CoGaO$_{3}$ (C2/m), (100) slab, on: cation; r²SCAN; H$_{2}$O adsorption energy (ΔE$_{ads}$) at a cationic metal or metalloid center -1.08 eV; NH$_{3}$ adsorption energy (ΔE$_{ads}$) at a cationic metal or metalloid center -1.50 eV; cation-site adsorption energy of H$_{2}$O relative to that of NH$_{3}$ 0.41 eV